compound; symmetry; system; method; remark; log10 of the hydrogen solubility (atoms per host atom) at 100 °C; log10 of the hydrogen solubility (atoms per host atom) at 400 °C; log10 of the hydrogen solubility (atoms per host atom) at 800 °C
NbB2; P6/mmm; interstitial H, under 1 bar of H2, if no compound forms; r²SCAN+rVV10 on rescaled r²SCAN geometries; "not checked against measurements; the real crystal is probably full of vacancies, unlike this ideal one"; -35.4; -21.2; -14.6